Calculations on a substitutional arsenic impurity at the nitrogen site (As_N) in tricobalt nitride [#182] (1 in 6) with HSE06 yield an electronic density of states near the Fermi level (within about 0.4 eV) of 0.171 states/eV per atom, a degree of spin polarisation around EF of -22.01 %, a net μ_spin per cell of 35.97 Bohr magnetons and a maximum local spin moment of 2.175 Bohr magnetons.
With HSE06, we obtain for a neutral selenium antisite on the phosphorus site (Se_P) in a sheet of ZnPSeS2 (30-atom cell) (remark: doubtful: the cell, or its vacuum, may be too small for this result) a calculated largest spacing between adjacent energy levels near the Fermi level of 0.279 eV and a calculated ε(lowest unoccupied) − ε(highest occupied) of 0.000 eV.